Calculated properties

Crystal; Space group; System; Theory; Remark; Result; experiment
Al3As2PO12; C2, no. 5; uniaxially strained by +0.8% along [001]; PBE; doubtful; directionally averaged hole effective mass (harmonic mean) 7.869 m₀; -
Li2CdZnP2 (lithium cadmium zinc phosphide); R3m, no. 160; under uniaxial strain of -4.5% in the [1-100] direction, other dimensions fixed; PET-OMat-S (machine-learned potential); -; "E_strain 13.81 meV per atom; stress along the uniaxial loading direction (positive for tension) -5.798 GPa"; -
BaSrTi2O6 (barium strontium titanium oxide); Pm, no. 6; under uniaxial strain of +3% in the [100] direction, other dimensions fixed; PBE; -; electron effective mass m* 0.85 m₀; -
Ca2BiTaO6 (calcium bismuth tantalum oxide); P4/mmm, no. 123; -; r2SCAN; -; "density 6.302 g/cm^3; mean distance to the closest neighbouring atom 2.212 Å; a-axis lattice constant 4.212 Å; cell length c 8.409 Å; average nearest-neighbor distance at the 12-coordinate Ca site 2.980 Å"; -
MgCoO2 (magnesium cobalt oxide); P3m1, no. 156; -; r2SCAN; not the ground state; net magnetic moment μ 0.75 μB/atom; -
CdZnGeO4; Pmc2_1, no. 26; -; PBEsol; -; directionally averaged hole effective mass (harmonic mean) 1.740 m₀; -
Sc3In2N5 (scandium indium nitride); I4/mmm, no. 139; (001) biaxial strain, ε = +1%; PBE; -; calculated E_g^dir 0.429 eV; -
LiInO2 (lithium indium oxide); P6_3/mmc, no. 194; -; r2SCAN; doubtful; directionally averaged hole effective mass (harmonic mean) 1.831 m₀; -
rock-salt ThN; -; -; PBEsol; -; bulk modulus 193 GPa; bulk modulus = 175 GPa (298 K)
Ag2GaAlO4 (silver gallium aluminum oxide); Pc, no. 7; -; r2SCAN; -; electron effective mass m* 0.32 m₀; -
TiMoS2Se2; P3m1, no. 156; (0001) biaxial strain, ε = +3%; rVV10; -; mean atomic volume 21.4 Å³ per atom; -
SnSiC2; P3m1, no. 156; ordering with P3m1 symmetry, 12% of pairs unlike; PBE; -; formation energy 0.43 eV/atom; -